Simulation summary

monoclinic HgC$_{4}$N$_{3}$H$_{5}$Cl$_{2}$ (P2$_{1}$/m) / r2SCAN+rVV10 / Hg 5d orbital occupancy per atom 10 / normalized first moment of the occupied Hg 5d projected density of states about the VBM -5.52 eV / C 2p orbital occupancy per atom 2.6 / normalized first moment of the occupied C 2p projected density of states about the VBM -5.48 eV / N 2p orbital occupancy per atom 3.9 / normalized first moment of the occupied N 2p projected density of states about the VBM -4.70 eV
Ni7SiAs2P2 (I4/mmm) / DFT-r2SCAN / Ni 3d orbital occupancy per atom 8.8 / DOS-weighted average of E − E$_{F}$ over occupied Ni 3d states -2.56 eV / Si 3p orbital occupancy per atom 3.1 / DOS-weighted average of E − E$_{F}$ over occupied Si 3p states -5.27 eV / As 4s orbital occupancy per atom 1.8 / DOS-weighted average of E − E$_{F}$ over occupied As 4s states -11.16 eV
monoclinic C$_{8}$H$_{7}$BrO$_{3}$ (P2$_{1}$/c) / r2SCAN+rVV10 / Br 4p orbital occupancy per atom 5.0 / normalized first moment of the occupied Br 4p projected density of states about the VBM -2.49 eV
tetragonal MnO$_{4}$Rh (I4$_{1}$md) / r2SCAN+U / Mn 3d orbital occupancy per atom 4.8 / DOS-weighted average of E − E$_{F}$ over occupied Mn 3d states -4.94 eV / Rh 4d orbital occupancy per atom 6.9 / DOS-weighted average of E − E$_{F}$ over occupied Rh 4d states -3.63 eV / O 2p orbital occupancy per atom 4.9 / DOS-weighted average of E − E$_{F}$ over occupied O 2p states -4.20 eV
tetragonal Au$_{6}$CaSn$_{2}$ (P4/mmm) / DFT-r2SCAN / Au 5d orbital occupancy per atom 9.7 / DOS-weighted average of E − E$_{F}$ over occupied Au 5d states -4.54 eV / Sn 5s orbital occupancy per atom 1.5 / DOS-weighted average of E − E$_{F}$ over occupied Sn 5s states -8.21 eV / Sn 5p orbital occupancy per atom 3.2 / DOS-weighted average of E − E$_{F}$ over occupied Sn 5p states -3.61 eV
Ta14Pt (P42/mnm) / DFT-r2SCAN / Ta 5d orbital occupancy per atom 4.0 / DOS-weighted average of E − E$_{F}$ over occupied Ta 5d states -1.94 eV / Pt 5d orbital occupancy per atom 8.7 / DOS-weighted average of E − E$_{F}$ over occupied Pt 5d states -4.65 eV
tetragonal AgIn$_{5}$Se$_{8}$ (P$\bar{4}$2m) / r2SCAN+rVV10 / Ag 4d orbital occupancy per atom 9.8 / normalized first moment of the occupied Ag 4d projected density of states about the VBM -2.95 eV / In 5s orbital occupancy per atom 1.0 / normalized first moment of the occupied In 5s projected density of states about the VBM -6.30 eV / In 5p orbital occupancy per atom 1.6 / Se 4p orbital occupancy per atom 4.5
monoclinic Cs$_{2}$Li$_{2}$PuTe$_{4}$ (C2/m) / r2SCAN+rVV10 / Cs 5p orbital occupancy per atom 6.0 / normalized first moment of the occupied Cs 5p projected density of states about the VBM -8.25 eV / Pu 6d orbital occupancy per atom 2.4 / Pu 5f orbital occupancy per atom 5.2 / normalized first moment of the occupied Pu 5f projected density of states about the VBM -1.21 eV / Te 5s orbital occupancy per atom 1.7
tetragonal LaMgSn$_{2}$ (P4/mmm) / DFT-r2SCAN / La 5d orbital occupancy per atom 2.6 / DOS-weighted average of E − E$_{F}$ over occupied La 5d states -2.36 eV / La 4f orbital occupancy per atom 0.2 / DOS-weighted average of E − E$_{F}$ over occupied La 4f states -1.12 eV / Sn 5s orbital occupancy per atom 1.5 / DOS-weighted average of E − E$_{F}$ over occupied Sn 5s states -7.20 eV
monoclinic AgTe$_{6}$Tl$_{3}$U$_{2}$ (C2/m) / r2SCAN+rVV10 / U 5f orbital occupancy per atom 3.0 / DOS-weighted average of E − E$_{F}$ over occupied U 5f states -0.77 eV / Te 5s orbital occupancy per atom 1.7 / DOS-weighted average of E − E$_{F}$ over occupied Te 5s states -10.79 eV / Te 5p orbital occupancy per atom 4.3 / DOS-weighted average of E − E$_{F}$ over occupied Te 5p states -2.30 eV
hexagonal AgAl$_{3}$Sc$_{3}$Si$_{2}$ (P$\bar{6}$2m) / DFT-r2SCAN / Sc 3d orbital occupancy per atom 2.0 / DOS-weighted average of E − E$_{F}$ over occupied Sc 3d states -2.21 eV / Ag 4d orbital occupancy per atom 9.7 / DOS-weighted average of E − E$_{F}$ over occupied Ag 4d states -6.69 eV / Al 3p orbital occupancy per atom 2.4 / DOS-weighted average of E − E$_{F}$ over occupied Al 3p states -3.98 eV
hexagonal Ag$_{3}$CaEu$_{2}$Pb$_{3}$ (P$\bar{6}$m2) / DFT-r2SCAN / Eu 5d orbital occupancy per atom 1.6 / DOS-weighted average of E − E$_{F}$ over occupied Eu 5d states -2.60 eV / Eu 4f orbital occupancy per atom 6.9 / DOS-weighted average of E − E$_{F}$ over occupied Eu 4f states -0.25 eV / Ag 4d orbital occupancy per atom 9.8 / DOS-weighted average of E − E$_{F}$ over occupied Ag 4d states -4.78 eV
monoclinic Ca$_{2}$SnZn (P2$_{1}$/m) / DFT-r2SCAN / Zn 3d orbital occupancy per atom 10 / DOS-weighted average of E − E$_{F}$ over occupied Zn 3d states -7.30 eV / Sn 5s orbital occupancy per atom 1.7 / DOS-weighted average of E − E$_{F}$ over occupied Sn 5s states -7.13 eV / Sn 5p orbital occupancy per atom 4.4 / DOS-weighted average of E − E$_{F}$ over occupied Sn 5p states -1.66 eV
tetragonal MoSnV$_{2}$ (P4/mmm) / DFT-r2SCAN / Sn 5p orbital occupancy per atom 3.0 / DOS-weighted average of E − E$_{F}$ over occupied Sn 5p states -3.90 eV
La8Fe2Co (P-1) / DFT-r2SCAN / La 5d orbital occupancy per atom 2.3 / DOS-weighted average of E − E$_{F}$ over occupied La 5d states -1.40 eV / La 4f orbital occupancy per atom 0.2 / DOS-weighted average of E − E$_{F}$ over occupied La 4f states -1.36 eV / Fe 3d orbital occupancy per atom 7.0 / DOS-weighted average of E − E$_{F}$ over occupied Fe 3d states -1.58 eV
CsRbGeTeS2 (C2/m) / r2SCAN+rVV10 / Cs 5p orbital occupancy per atom 6.0 / normalized first moment of the occupied Cs 5p projected density of states about the VBM -8.00 eV / Rb 4p orbital occupancy per atom 6.0 / normalized first moment of the occupied Rb 4p projected density of states about the VBM -10.65 eV / Ge 4s orbital occupancy per atom 1.2 / normalized first moment of the occupied Ge 4s projected density of states about the VBM -9.63 eV
gamma''-NbNi$_{3}$ (I4/mmm) / DFT-r2SCAN / Nb 4d orbital occupancy per atom 4.4 / DOS-weighted average of E − E$_{F}$ over occupied Nb 4d states -3.38 eV / Ni 3d orbital occupancy per atom 8.8 / DOS-weighted average of E − E$_{F}$ over occupied Ni 3d states -2.25 eV
Li3Al2RhO6 (C2/m) / DFT-r2SCAN / Al 3p orbital occupancy per atom 0.6 / normalized first moment of the occupied Al 3p projected density of states about the VBM -5.31 eV / Rh 4d orbital occupancy per atom 7.4 / normalized first moment of the occupied Rh 4d projected density of states about the VBM -2.16 eV / O 2p orbital occupancy per atom 5.2 / normalized first moment of the occupied O 2p projected density of states about the VBM -3.93 eV
In2Ti6Si2O(PO4)12 (R-3) / DFT-r2SCAN / Si 3p orbital occupancy per atom 0.9 / normalized first moment of the occupied Si 3p projected density of states about the VBM -6.51 eV / P 3p orbital occupancy per atom 1.0 / normalized first moment of the occupied P 3p projected density of states about the VBM -5.29 eV / O 2p orbital occupancy per atom 5.0 / normalized first moment of the occupied O 2p projected density of states about the VBM -3.07 eV
trigonal HfNbTa$_{4}$ (P$\bar{3}$m1) / DFT-r2SCAN / Hf 5d orbital occupancy per atom 3.1 / DOS-weighted average of E − E$_{F}$ over occupied Hf 5d states -1.75 eV / Ta 5d orbital occupancy per atom 4.0 / DOS-weighted average of E − E$_{F}$ over occupied Ta 5d states -1.60 eV / Nb 4d orbital occupancy per atom 4.3 / DOS-weighted average of E − E$_{F}$ over occupied Nb 4d states -1.65 eV
orthorhombic Cs$_{2}$HfLi$_{2}$Te$_{4}$ (C222) / r2SCAN+rVV10 / Cs 5p orbital occupancy per atom 6.0 / normalized first moment of the occupied Cs 5p projected density of states about the VBM -8.49 eV / Hf 5d orbital occupancy per atom 2.9 / Te 5s orbital occupancy per atom 1.8 / normalized first moment of the occupied Te 5s projected density of states about the VBM -10.14 eV / Te 5p orbital occupancy per atom 4.9
tetragonal BiHf$_{2}$SbSc$_{2}$ (I4mm) / DFT-r2SCAN / Bi 6p orbital occupancy per atom 3.8 / DOS-weighted average of E − E$_{F}$ over occupied Bi 6p states -3.44 eV / Sb 5s orbital occupancy per atom 1.5 / DOS-weighted average of E − E$_{F}$ over occupied Sb 5s states -10.27 eV / Sb 5p orbital occupancy per atom 3.8 / DOS-weighted average of E − E$_{F}$ over occupied Sb 5p states -3.56 eV
monoclinic Ca$_{2}$CrN$_{3}$ (C2/c) / DFT-r2SCAN / Cr 3d orbital occupancy per atom 4.3 / normalized first moment of the occupied Cr 3d projected density of states about the VBM -4.67 eV / N 2p orbital occupancy per atom 4.4 / normalized first moment of the occupied N 2p projected density of states about the VBM -4.05 eV
triclinic CrGd$_{2}$MgO$_{6}$ (P$\bar{1}$) / r2SCAN+U / Gd 5d orbital occupancy per atom 1.2 / normalized first moment of the occupied Gd 5d projected density of states about the VBM -3.22 eV / Gd 4f orbital occupancy per atom 7.1 / normalized first moment of the occupied Gd 4f projected density of states about the VBM -3.16 eV / Cr 3d orbital occupancy per atom 3.9 / normalized first moment of the occupied Cr 3d projected density of states about the VBM -3.09 eV